Computed values

With the study of doping limits (r2SCAN+rVV10, against HSE06's band edges), we obtain for TlI-type tin(II) sulfide an upper limit of the Fermi level under n-type doping, measured down from the CBM of -0.01 eV and an EF − EV at the p-type doping limit of -0.60 eV.
With r2SCAN, we obtain for the (210) face of GaNSm (space group P4/nmm, tetragonal) a surface energy σ of 0.94 J/m^2.
With r2SCAN, we obtain for Ca₃Sn₂Te₄ (space group R3̄m, rhombohedral) an atomic volume of 35.2 A^3/atom.
Calculations on Au₃Mg₂NbO₆ (space group C2/m, monoclinic) with HSE06 yield an E_f of -1.72 eV per atom.
Calculations on YPaO4 (space group Fd-3m) (ion: Cu, by: interstitial, directions: 1) with r2SCAN (on a learned potential's structures, which DFT didn't relax again where its forces were small, with any size correction from that potential's own relaxations) yield an interstitial Cu migration barrier along the lowest-energy path of 2.65 eV.
With r2SCAN+rVV10, we obtain for B₂O₆SnZr (space group R3̄, rhombohedral) a density ρ of 4.53 g cm⁻³, a decomposition energy ΔEd (compound minus competing phases) of 100 meV atom⁻¹ and an E_coh of 6.57 eV per atom.
With r2SCAN, we obtain for the (110) face of O₇TaY₃ (space group Cmcm, orthorhombic) a surface energy σ of 1.22 J/m^2.
With HSE06, we obtain for Cd₅Mg₂S₉Zn₂ (space group C2, monoclinic) a calculated bandgap energy of 2.84 eV.
With r2SCAN+rVV10, we obtain for As₂Be₂Ca (space group I4/mmm, tetragonal) an atomic volume of 17.2 A^3/atom.
In experiments on Bi12SiO20 (I23), the density is 9.2 g/cm³ (sillenite). With r2SCAN, we obtain for Bi12SiO20 (space group I23) a density ρ of 9.07 g cm⁻³, a decomposition energy ΔEd (compound minus competing phases) of -13 meV atom⁻¹ and an E_coh of 4.13 eV per atom.
Calculations on Cl₂FGa (space group P6₃/m, hexagonal) with r2SCAN yield a conduction-band density of states effective mass of 0.73 m_0, a m*_DOS,h of 20.94 m_0, a closest approach in energy of the next band to the lowest conduction band in the vicinity of the CBM of 0.48 eV, a m*e along the lightest axis of 0.59 m_0, a maximum directional electron effective mass of 0.85 m_0 and an energy separation between the CBM and the opposite-spin conduction band edge of 0.00 eV.
With r2SCAN+rVV10, we obtain for tantalum carbosulfide (Ta₂CS₂) (space group P3̄c1, trigonal) an E_f of -1.07 eV per atom.
Calculations on Mg₅(HAsO₄)₂(AsO₄)₂·10H₂O (space group P1̄, triclinic) with HSE06 yield a calculated direct band gap of 6.27 eV, a calculated energy gap including spin-orbit interaction of 6.18 eV, a density ρ of 2.70 g cm⁻³ and a decomposition energy ΔEd (compound minus competing phases) of 3 meV atom⁻¹.
With PBEsol, we obtain for the (101̄0) face of AlCSc₂ (space group P6₃/mmc, hexagonal) an electron work function of 2.78 eV.
Calculations on BeInAlSiN4 (space group Pc) with r2SCAN yield an atomic volume of 10.4 A^3/atom.
With r2SCAN, against HSE06's band edges, we obtain for interstitial F in GaAl3O6 (space group Cm) a depth ΔE of the deepest defect level from the closer of Ec and Ev of 2.02 eV and an EA − EV of 2.02 eV.
Calculations on H₆NaRb₂Y (space group Fm3̄m, cubic) with r2SCAN yield a density ρ of 2.61 g cm⁻³, a decomposition energy ΔEd (compound minus competing phases) of 77 meV atom⁻¹ and an E_coh of 2.44 eV per atom.
With r2SCAN, we obtain for AgMgZnAlTe4 (space group I-4) an atomic volume of 30.9 A^3/atom.
Calculations on I₂₄Mn₁₃Si₂ (space group P3̄, trigonal) with r2SCAN+U+rVV10 yield a density ρ of 4.91 g cm⁻³ and a decomposition energy ΔEd (compound minus competing phases) of 142 meV atom⁻¹.
With r2SCAN, we obtain for Cu₄NiZr₃ (space group P4/mmm, tetragonal) an incompressibility of 137 GPa.
With r2SCAN+rVV10, we obtain for the (0001) face of CsGe₅Nb₃ (space group P6/mmm, hexagonal) a surface energy σ of 0.84 J/m^2.
Calculations on O₆PdV₂ (space group P1̄, triclinic) with r2SCAN+U yield a density ρ of 4.91 g cm⁻³ and a decomposition energy ΔEd (compound minus competing phases) of 19 meV atom⁻¹.
With r2SCAN+U, we obtain for a neutral vacancy on the oxygen sublattice (V_O) in BiCoGeO₅ (space group Pbam, orthorhombic) a net magnetic moment of the vacancy supercell relative to the pristine supercell of 2 Bohr magnetons.
With r2SCAN+U+rVV10, we obtain for KCu3O4 (space group Pm-3n) a density ρ of 5.60 g cm⁻³, a decomposition energy ΔEd (compound minus competing phases) of 272 meV atom⁻¹ and a density of states at the Fermi level of 0.16 per eV per atom.